Relaxed structures from a DFT study of Ga on Si's site near the interface of Si3N4 on the polar faces of Al0.25Ga0.75N

They can include metastable forms and reference structures, such as a clean host or a free molecule. Learned potentials proposed many of the starting structures, and made any amorphous part.

A periodic cell (Al40Ga111H42N292Si99, net moment 1 μB), relaxed in HSE06:
584
Lattice="11.0371 11.4701 0 -11.9201 11.4701 0 -0.3003 -0.2072 23.7841" pbc="T T T"
H -4.185 10.318 0.018
H 7.244 10.328 0.041
N 0.038 6.633 0.534
N -1.723 12.674 0.474
N 9.759 12.676 0.483
N -0.396 18.105 0.539
N -2.306 4.41 0.68
N -2.745 15.881 0.681
N 0.752 3.525 0.837
N 2.122 8.903 0.848
N -0.916 9.684 0.827
N -7.173 11.079 0.768
N 4.294 11.086 0.792
N -4.928 13.453 0.801
N 6.549 13.452 0.807
N -8.087 14.188 0.83
N 3.39 14.191 0.835
N 0.31 14.995 0.839
N -5.831 16.499 0.765
N 5.647 16.498 0.761
N 1.682 20.374 0.845
N -1.359 21.155 0.828
N -3.174 7.375 0.918
N -6.234 8.044 0.913
N 5.242 8.047 0.919
N -3.616 18.846 0.924
N 3.099 5.809 0.964
N -4.008 10.422 1.005
N 7.463 10.426 1.02
N -10.284 11.89 0.958
N 1.192 11.89 0.961
N 2.66 17.28 0.964
Ga -3.177 13.971 1.243
Ga 8.302 13.97 1.247
Ga -1.339 7.86 1.333
Al -2.228 10.972 1.317
Al 9.248 10.972 1.318
Ga -1.779 19.331 1.333
Al 0.407 1.682 1.359
Ga -0.527 4.874 1.394
Ga -3.646 5.575 1.44
Ga 1.786 7.053 1.374
Al 0.837 10.192 1.425
Ga -5.382 11.746 1.42
Ga 6.089 11.751 1.437
Ga -8.556 12.366 1.432
Ga 2.915 12.372 1.445
Al -0.039 13.152 1.358
Ga -6.233 14.664 1.395
Ga 5.245 14.665 1.399
Ga -0.967 16.346 1.395
Ga -4.087 17.046 1.441
Ga 1.349 18.526 1.377
Al 0.396 21.663 1.421
Ga 2.58 4.096 1.456
Al 4.763 6.271 1.452
Ga -4.491 8.633 1.543
Ga -7.577 9.333 1.493
Ga 3.897 9.332 1.503
Ga 2.137 15.57 1.459
Al 4.323 17.741 1.452
Ga 6.986 8.632 1.55
N -2.252 10.939 3.235
N 9.225 10.939 3.236
N 0.357 1.758 3.274
N -2.688 2.518 3.255
N -0.516 4.848 3.307
N -1.377 7.842 3.293
N 0.86 10.078 3.332
N -0.085 13.229 3.273
N -3.128 13.987 3.251
N -0.956 16.319 3.307
N -1.817 19.313 3.293
N 0.419 21.548 3.328
N 2.574 4.056 3.403
N -3.653 5.549 3.364
N -6.651 6.331 3.373
N 4.825 6.331 3.373
N 1.731 7.114 3.371
N -7.581 9.323 3.418
N 3.895 9.323 3.426
N -5.394 11.676 3.368
N 6.082 11.679 3.382
N -8.426 12.426 3.379
N 3.049 12.43 3.39
N -6.259 14.793 3.354
N 5.219 14.795 3.358
N 2.133 15.527 3.405
N -4.095 17.019 3.365
N 1.292 18.586 3.372
N -4.53 8.615 3.45
N 6.947 8.615 3.457
Ga -2.276 4.289 3.949
Al 3.04 5.83 3.916
Ga -0.934 9.648 3.93
Ga -10.233 11.919 3.913
Ga 1.242 11.919 3.918
Ga -1.823 12.714 3.94
Ga 9.656 12.714 3.941
Ga -4.923 13.484 3.923
Ga 6.556 13.487 3.93
Ga -2.718 15.758 3.946
Al 2.601 17.302 3.917
Ga -1.374 21.119 3.928
Ga 0.802 3.523 3.963
Ga -0.035 6.609 3.991
Ga -3.149 7.343 3.976
Al -6.263 8.081 4.012
Al 5.214 8.079 4.015
Al 2.136 8.854 3.999
Ga -4.026 10.436 3.967
Ga 7.452 10.437 3.97
Ga -7.134 11.145 4.032
Ga 4.341 11.146 4.039
Ga -8.017 14.226 3.985
Ga 3.461 14.229 3.99
Ga 0.361 14.993 3.963
Al -5.832 16.527 3.971
Al 5.647 16.528 3.974
Ga -0.474 18.08 3.989
Ga -3.589 18.812 3.975
Al 1.698 20.327 3.995
N 2.997 5.842 5.844
N 2.56 17.313 5.844
N -1.382 1.227 5.893
N 0.774 3.544 5.918
N -2.227 4.3 5.9
N -0.034 6.558 5.941
N -3.144 7.36 5.912
N -6.285 8.129 5.891
N 5.191 8.128 5.893
N -9.313 8.853 5.895
N 2.161 8.852 5.899
N -0.944 9.65 5.882
N -4.056 10.455 5.919
N 7.422 10.455 5.921
N -10.226 11.931 5.887
N 1.251 11.931 5.891
N -1.823 12.696 5.892
N -4.932 13.427 5.895
N 6.546 13.429 5.903
N -8.026 14.22 5.926
N 3.454 14.221 5.931
N 0.335 15.013 5.917
N -2.667 15.768 5.896
N -5.814 16.512 5.856
N 5.667 16.513 5.859
N -0.471 18.028 5.938
N -3.584 18.829 5.91
N -1.384 21.122 5.879
N -7.11 11.13 5.982
N 4.366 11.129 5.989
Ga -2.716 2.499 6.511
Ga 2.569 4.05 6.517
Al -0.497 4.8 6.521
Ga -3.604 5.558 6.496
Ga -6.704 6.321 6.512
Ga 4.772 6.318 6.51
Al 1.72 7.092 6.487
Ga -1.366 7.873 6.532
Ga -4.503 8.644 6.503
Ga 6.976 8.643 6.498
Al -7.583 9.365 6.52
Al 3.893 9.362 6.521
Ga -10.646 10.147 6.542
Ga 0.829 10.147 6.547
Ga -2.269 10.916 6.541
Ga 9.211 10.916 6.539
Al -5.372 11.683 6.528
Al 6.106 11.683 6.529
Ga -3.159 13.967 6.507
Ga -6.252 14.726 6.526
Ga 5.227 14.73 6.532
Ga 2.128 15.523 6.518
Al -0.936 16.27 6.516
Ga -4.046 17.026 6.49
Al 1.283 18.564 6.484
Ga -1.805 19.343 6.527
Ga 0.386 1.737 6.553
Ga -8.467 12.434 6.56
Ga 3.009 12.436 6.561
Ga -0.057 13.207 6.555
N -0.489 4.787 8.417
N -3.651 5.552 8.432
N 1.723 7.092 8.376
N -4.533 8.625 8.447
N 6.945 8.623 8.441
N -7.554 9.328 8.41
N 3.92 9.325 8.411
N -5.383 11.684 8.432
N 6.094 11.684 8.435
N -3.163 13.968 8.447
N -0.926 16.256 8.409
N -4.091 17.02 8.424
N 1.29 18.565 8.373
N 0.417 1.698 8.524
N -2.721 2.5 8.453
N 2.61 4.005 8.477
N -6.65 6.314 8.471
N 4.825 6.312 8.469
N -1.374 7.909 8.473
N -10.631 10.19 8.514
N 0.843 10.192 8.52
N -2.268 10.913 8.492
N 9.211 10.913 8.491
N -8.498 12.469 8.522
N 2.979 12.471 8.525
N -0.024 13.168 8.527
N -6.29 14.75 8.482
N 5.19 14.753 8.491
N 2.171 15.477 8.479
N -1.811 19.378 8.466
Ga -2.28 4.308 9.028
Al -5.371 5.033 9.049
Ga -0.041 6.6 9.023
Ga -3.166 7.358 9.014
Al -6.255 8.089 9.026
Al 5.224 8.086 9.022
Ga -2.718 15.776 9.016
Al -5.813 16.498 9.037
Ga -0.475 18.068 9.011
Ga -3.605 18.827 9.004
Ga -1.39 1.234 9.103
Ga 0.843 3.514 9.127
Ga 3.019 5.812 9.083
Ga -9.323 8.856 9.104
Ga 2.148 8.854 9.103
Ga -4.053 10.408 9.083
Ga 7.427 10.402 9.075
Ga -7.168 11.133 9.061
Ga 4.306 11.13 9.051
Ga -1.833 12.704 9.105
Ga -4.94 13.467 9.086
Ga 6.54 13.468 9.085
Al -8.023 14.227 9.098
Al 3.456 14.228 9.098
Ga 0.404 14.985 9.125
Ga 2.583 17.284 9.085
Ga -0.922 9.692 9.189
Al -10.202 11.921 9.163
Al 1.275 11.923 9.167
Ga -1.358 21.16 9.179
N -5.349 4.998 10.942
N -0.023 6.636 10.946
N -3.138 7.378 10.922
N -6.267 8.083 10.914
N 5.213 8.082 10.909
N -2.717 15.775 10.935
N -5.79 16.463 10.925
N -0.446 18.102 10.93
N -3.572 18.847 10.909
N -1.412 1.291 11.048
N -2.286 4.308 10.952
N 2.96 5.84 11.029
N -4.05 10.409 11.046
N 7.43 10.405 11.04
N -7.214 11.046 11.001
N 4.257 11.042 10.994
N -1.85 12.761 11.047
N -8.019 14.234 10.998
N 3.463 14.233 11.001
N 2.529 17.308 11.031
N 0.818 3.494 11.124
N -9.299 8.805 11.071
N 2.166 8.804 11.068
N -10.234 11.919 11.087
N 1.252 11.923 11.1
N -4.883 13.448 11.056
N 6.594 13.444 11.058
N 0.384 14.964 11.12
N -0.925 9.753 11.208
N -1.36 21.22 11.195
Ga -0.513 4.861 11.525
Ga 4.784 6.261 11.536
Ga -0.948 16.332 11.515
Al 0.354 1.705 11.643
Al -2.694 2.573 11.574
Ga -3.618 5.618 11.581
Ga -6.694 6.271 11.556
Ga -1.384 7.897 11.601
Ga -4.497 8.594 11.563
Ga 6.99 8.584 11.562
Al -7.552 9.264 11.598
Al 3.915 9.254 11.586
Ga -5.457 11.637 11.59
Ga 6.019 11.629 11.562
Al -0.089 13.181 11.645
Al -3.133 14.046 11.568
Ga -6.251 14.698 11.623
Ga 5.23 14.699 11.624
Ga -4.054 17.08 11.556
Ga -1.809 19.357 11.58
Al 1.663 7.068 11.67
Ga 9.136 11.017 11.731
Ga -8.446 12.435 11.7
Ga 3.043 12.438 11.687
Al 1.234 18.539 11.666
Ga 2.603 4.057 11.779
Ga -2.351 11.027 11.753
Ga 2.163 15.53 11.78
Ga -10.536 10.112 11.863
Ga 0.935 10.114 11.866
H 0.231 1.508 13.221
H -0.206 12.988 13.222
H -8.216 12.591 13.284
H 3.369 12.628 13.298
N -2.549 2.941 13.383
N 5.013 6.096 13.426
N -4.505 8.274 13.449
N -5.83 11.496 13.423
N 5.619 11.474 13.397
N -2.979 14.412 13.373
N -1.111 16.654 13.44
N -0.69 5.192 13.453
N -3.407 5.764 13.496
N -6.47 6.102 13.454
N 1.374 7.156 13.54
N -1.499 7.809 13.493
N 6.988 8.276 13.453
N 4.021 8.686 13.521
N -3.836 17.224 13.454
N 0.969 18.614 13.537
N -1.899 19.259 13.457
N -7.424 8.689 13.552
N 2.942 4.283 13.657
N -6.355 14.611 13.727
N 5.124 14.602 13.72
N 2.515 15.741 13.658
N -9.914 9.826 13.814
N 1.545 9.838 13.816
N -2.907 11.479 13.804
N 8.564 11.472 13.804
H -0.025 4.529 13.877
Si -2.334 4.562 13.929
H -7.216 9.621 13.943
H 4.231 9.612 13.921
H 6.096 14.831 13.948
H -5.385 14.866 13.941
Si -2.762 16.033 13.911
H -0.453 15.986 13.864
Si -3.093 7.407 14.007
Si -5.996 7.614 14.04
Si 5.467 7.619 14.006
Si -3.495 18.855 13.987
Si -0.228 6.835 14.113
Si -0.636 18.292 14.105
Si -7.375 16.129 14.207
Si 4.116 16.118 14.211
H 0.448 2.646 14.308
Si 2.353 8.35 14.31
H 0.014 14.126 14.313
Si 1.941 19.813 14.311
H -2.17 10.987 14.36
H 9.295 10.967 14.357
Si 6.926 11.225 14.431
Si 5.075 12.803 14.415
Si -4.529 11.199 14.487
Si -6.316 12.826 14.451
Si -3.085 13.203 14.561
Si 8.394 13.194 14.567
N 0.55 3.387 15.011
N 0.119 14.866 15.015
Si 2.17 3.908 15.124
Si -10.588 10.603 15.109
Si 0.87 10.61 15.113
N 6.789 12.849 15.116
N -4.663 12.865 15.147
Si 1.74 15.376 15.126
N -10.4 12.275 15.38
N 1.057 12.285 15.373
N -0.833 10.663 15.533
N -1.255 22.122 15.531
N -2.281 4.312 15.596
N -2.708 15.805 15.582
N 5.563 7.677 15.69
N -3.023 7.856 15.713
N -8.555 14.217 15.705
N 2.93 14.205 15.702
N -3.327 19.179 15.661
N -1.388 1.836 15.767
N -5.795 7.658 15.751
N -4.896 10.185 15.786
N 6.484 10.236 15.768
N -7.265 11.949 15.768
N 4.16 11.927 15.761
N -1.83 13.327 15.762
N -0.398 6.787 15.865
N -7.227 16.313 15.942
N 4.283 16.287 15.944
N -0.754 18.235 15.866
Si -0.866 3.458 16.026
N -8.672 8.049 16.006
N 2.743 8.063 16.011
Si -1.303 14.946 16.025
Si -0.103 0.806 16.138
Si -0.561 12.291 16.136
Si -8.902 12.656 16.142
Si 2.545 12.655 16.144
H -2.445 5.102 16.203
H -2.888 16.607 16.17
N 1.94 5.256 16.253
Si -4.451 8.595 16.288
N 1.537 16.708 16.267
Ga 7.107 8.476 16.353
Si -1.682 7.584 16.748
Si -7.109 7.935 16.747
Si 4.315 7.944 16.733
N -10.201 10.024 16.746
Si -2.055 19.005 16.736
N 1.252 10.048 16.757
Si -6.215 10.874 16.776
Si 5.169 10.869 16.802
Si -7.392 14.821 16.837
Si 4.102 14.796 16.833
H -5.511 13.532 16.923
H 5.971 13.485 16.911
Si 0.484 5.753 17.004
Si 0.084 17.206 17.016
Si 3.433 5.401 17.058
Si 3.031 16.854 17.06
Si -0.398 10.214 17.152
Si -0.815 21.664 17.15
Si -8.974 9.166 17.442
N -7.241 9.582 17.376
N 4.185 9.576 17.396
N -0.416 4.216 17.467
Si 2.455 9.161 17.454
N -0.842 15.68 17.474
N -6.237 13.837 17.576
N 5.248 13.793 17.565
H -4.67 6.05 17.697
H -5.095 17.55 17.731
N -1.196 8.92 17.792
N -9.337 12.834 17.787
N 2.126 12.834 17.789
N -1.615 20.371 17.785
N -0.155 0.312 17.861
N -2.082 6.433 17.942
N -0.61 11.799 17.859
N 4.031 6.719 17.953
N -4.403 8.777 18.004
N 6.368 11.535 18.028
N -5.082 11.6 18.031
N -2.49 17.894 17.965
N 3.629 18.17 17.951
N 3.492 4.012 18.058
N 3.084 15.464 18.062
N 7.133 8.748 18.16
H -9.9 12.101 18.188
H 1.552 12.108 18.19
N 0.597 6.753 18.436
H -3.187 13.633 18.54
N 0.18 18.208 18.451
H 8.284 13.624 18.585
Si -3.55 5.995 18.651
Si -4.118 10.369 18.729
Si -3.97 17.494 18.68
Si 7.354 10.333 18.789
Si -9.249 14.207 18.797
Si 2.245 14.201 18.8
Si -1.414 3.893 18.908
Si -1.86 15.375 18.909
N -1.824 2.213 18.987
Si 5.448 12.746 19.015
Si -6.02 12.763 19.009
N -2.278 13.694 18.988
N -3.121 4.433 19.201
Si -0.915 6.518 19.226
N -9.364 8.849 19.182
N 2.085 8.849 19.195
N -3.561 15.916 19.209
Si -1.334 17.985 19.247
Si -1.116 0.683 19.285
Si -1.569 12.168 19.281
N -2.509 10.681 19.358
N 8.973 10.678 19.37
Si -1.379 9.304 19.494
Si -1.82 20.763 19.48
Si -4.978 8.131 19.567
Si 4.267 6.294 19.677
Si 6.514 8.126 19.653
Si 3.84 17.752 19.675
N 1.299 3.035 19.828
Si 1.591 7.266 19.792
N -6.94 11.415 19.811
N 4.542 11.396 19.828
N 0.886 14.508 19.838
Si 1.175 18.739 19.79
N -0.546 4.985 19.932
N -0.975 16.445 19.944
N 3.404 13.744 19.961
N -8.105 13.772 19.978
N -6.504 16.388 20.028
N 4.989 16.374 20.032
N 2.554 5.865 20.128
N -3.983 6.866 20.099
N -6.583 7.93 20.122
N 2.136 17.334 20.133
N -1.585 7.778 20.17
N 4.89 7.925 20.161
N -4.842 9.76 20.169
N 6.62 9.775 20.247
N -5.524 13.97 20.221
N 5.967 13.953 20.217
N -4.419 18.31 20.165
N -2.018 19.246 20.185
Si -4.369 4.056 20.296
Si -4.816 15.543 20.297
N -0.038 9.898 20.45
Si -9.761 10.068 20.417
Si 1.708 10.067 20.435
N -9.782 11.795 20.359
N 1.695 11.793 20.363
N -0.467 21.362 20.425
Si 1.125 4.663 20.47
Si 0.697 16.133 20.477
Si -7.027 14.848 20.61
Si 4.461 14.832 20.61
Si -6.696 9.748 20.651
Si 4.786 9.739 20.692
Si -8.149 12.209 20.653
Si 3.33 12.193 20.665
Si 1.128 1.603 20.909
Si 0.688 13.075 20.909
N -0.488 0.937 21.009
H -0.395 10.715 20.959
N -0.932 12.416 20.998
H -0.827 22.166 20.951
Si -2.79 7.377 21.32
Si -3.214 18.845 21.346
H -0.285 19.69 21.347
N 0.689 7.366 21.404
H 0.142 8.225 21.354
N 0.264 18.833 21.403
N -8.338 9.894 21.515
N 3.132 9.9 21.534
Si -4.217 10.096 21.766
Si 7.263 10.096 21.822
N -4.132 4.321 22.035
N -3.545 11.75 22.021
N 7.933 11.751 22.049
N -4.572 15.794 22.04
N 0.77 4.831 22.184
N -1.938 6.031 22.214
N -3.282 8.745 22.174
N 8.211 8.744 22.206
N 0.345 16.3 22.191
N -2.362 17.498 22.227
N 5.519 10.144 22.309
N -5.947 10.154 22.253
H -4.351 12.298 22.338
N -7.853 12.415 22.331
N 3.622 12.414 22.341
N -7.412 15.118 22.268
N 4.065 15.111 22.263
Si -1.664 1.257 22.387
N 1.668 2.302 22.396
N -1.37 3.036 22.388
H -6.017 6.139 22.391
H 5.465 6.142 22.396
H 7.131 12.304 22.37
Si -2.109 12.73 22.379
N 1.224 13.766 22.401
N -1.81 14.508 22.388
Si -0.173 6.24 22.495
Si -0.599 17.709 22.5
Si -2.522 4.405 22.691
Si -2.961 15.877 22.692
Si -7.428 10.832 22.802
Si 4.04 10.834 22.829
Si -6.156 16.222 22.793
Si 5.319 16.219 22.789
Si 0.368 3.352 22.898
Si -8.498 13.887 22.893
Si 2.976 13.885 22.9
Si -0.073 14.821 22.9
H 1.893 8.685 23.612
H -1.262 9.459 23.589
H 1.449 20.154 23.609
H -1.712 20.928 23.59
H -3.527 7.331 23.693
H -6.504 7.889 23.678
H 4.972 7.897 23.685
H -3.971 18.811 23.7
